Calculated properties

Compound  Space group  Method  Result
LaSeF  P$\bar{6}$m2, no. 187  r²SCAN  distance to the next valence band 0.00 eV
ZnAgY$_{4}$  P4/mmm, no. 123  r²SCAN  volume 26.7 Å³ per atom